Calculated properties

HSE06+D3(BJ) run on ordered GaTe0.125Se0.875 in P1, triclinic, P replacing Se (P_Se) (site 3 of 7), 1 in 14 (remark: doubtful) finished: net spin moment of the cell = 0.500 μB, largest spin moment on one atom = 0.108 μB
r2SCAN+D3(BJ) run on brownmillerite-type Al2Ca2O5, Cu replacing Ca (Cu_Ca), 1 in 8 finished: net spin moment of the cell = 1 μB, largest spin moment on one atom = 0.659 μB
DFT-LDA run on TlNaCs2F6 in Fm-3m, cubic, O replacing F (O_F), 4.17% O finished: net spin moment of the cell = 1 μB, largest spin moment on one atom = 1.000 μB
WC run on Ga2CdSiO6 in P-3m1, trigonal, neutral Cd antisite on the Ga site (Cd_Ga), 40-atom cell (remark: doubtful) finished: net spin moment of the cell = 0.376 μB, largest spin moment on one atom = 0.126 μB
DFT (PBEsol) run on zircon-type VScO4, Re replacing vanadium (Re_V), 1 in 8 finished: net spin moment of the cell = 1.936 μB
mBEEF run on TbAl3B4O12 in R32, Cl substituting for O (site 1 of 3), 1 in 24 finished: net spin moment of the cell = 11 μB, largest spin moment on one atom = 5.379 μB
DFT (PBEsol) run on 2H-NiBaO3, Mo replacing Ni (Mo_Ni), 25% Mo finished: net spin moment of the cell = 2 μB, largest spin moment on one atom = 1.354 μB
r2SCAN+rVV10 run on τ-MnAl in P4/mmm, Fe substituting for Al, 1 in 16 (remark: doubtful) finished: net spin moment of the cell = 45.83 μB
r2SCAN+D3(BJ) run on Cs2Sr2AsBi in P4mm, tetragonal, Ge replacing Bi (Ge_Bi), 1 in 4 finished: net spin moment of the cell = 1 μB, largest spin moment on one atom = 0.482 μB
rev-vdW-DF2 run on MnCdBr4 in R-3m, rhombohedral, neutral vacant Br site (Va_Br) (next to 3 Cd), 24-atom cell (remark: doubtful: the moment doesn't fit the electron count, so bands are partly filled on this k-mesh) finished: net spin moment of the cell = 20.55 μB, largest spin moment on one atom = 4.416 μB
DFT (PBEsol) run on ordered Mg0.25Cd0.25Zn0.5O in P-42m, tetragonal, neutral vacant Cd site (Va_Cd), 32-atom cell finished: net spin moment of the cell = 1.998 μB, largest spin moment on one atom = 0.280 μB
optPBE-vdW run on HfBi2SrO6 in R3, rhombohedral, neutral interstitial Li (Li_i), 30-atom cell finished: net spin moment of the cell = 1 μB, largest spin moment on one atom = 0.379 μB
PBEsol+SOC run on pyrite-type SiN2, Ni replacing N (Ni_N), 1 in 32 finished: net spin moment of the cell = 0.999 μB, largest spin moment on one atom = 0.457 μB, largest orbital moment on one atom, in size = 0.002 μB
r2SCAN+rVV10 run on GaCrV2O6 in R3, rhombohedral, Pb replacing vanadium (Pb_V) (site 1 of 2), 1 in 8 finished: net spin moment of the cell = 1 μB, largest spin moment on one atom = 2.451 μB
v2-sregTM run on ordered W0.25Mo0.75SSe in Pmm2, orthorhombic, neutral Mo antisite on the Se site (Mo_Se) (next to 3 Mo), 24-atom cell finished: net spin moment of the cell = 2.04 μB, largest spin moment on one atom = 1.768 μB
r2SCAN+rVV10 run on La3CoGaS7 in P63, neutral Cu interstitial, 24-atom cell finished: net spin moment of the cell = 5 μB, largest spin moment on one atom = 2.276 μB
r2SCAN+rVV10 run on FeTeO3F in P21/c, neutral O vacancy (site 3 of 3), 48-atom cell (remark: not the ground state) finished: net spin moment of the cell = 38 μB, largest spin moment on one atom = 4.056 μB
r2SCAN+rVV10 run on CoP2O7 in C2, monoclinic, S replacing O (S_O) (site 1 of 4), 1 in 21 finished: net spin moment of the cell = 13 μB, largest spin moment on one atom = 3.242 μB
r2SCAN meta-GGA run on InSiTe3 in P-31m, trigonal, Ru replacing In (Ru_In), 1 in 6 (remark: doubtful) finished: net spin moment of the cell = 0.500 μB, largest spin moment on one atom = 0.237 μB
r2SCAN+SOC run on Ta2VO6 in P-31m, neutral V interstitial, 27-atom cell finished: net spin moment of the cell = 9.998 μB, largest spin moment on one atom = 2.434 μB, largest orbital moment on one atom, in size = 0.043 μB
mBEEF run on B5P2AsSb2 in R3m, rhombohedral, Sn replacing Sb (Sn_Sb) (site 2 of 2), 1 in 6 (remark: doubtful) finished: net spin moment of the cell = 0.200 μB, largest spin moment on one atom = 0.024 μB
r2SCAN meta-GGA run on ilmenite-type SnCaO3, Au replacing Sn (Au_Sn), 12.5% Au finished: net spin moment of the cell = 1 μB, largest spin moment on one atom = 0.356 μB
HISS run on MoNb2ZrS8 in Imm2, orthorhombic, neutral interstitial H (H_i), 24-atom cell (remark: doubtful) finished: net spin moment of the cell = 2.989 μB
HSE06 hybrid DFT run on Al4In2N5As in P3m1, trigonal, Pb replacing In (Pb_In) (site 2 of 2), 1 in 8 (remark: doubtful) finished: net spin moment of the cell = 0.500 μB, largest spin moment on one atom = 0.160 μB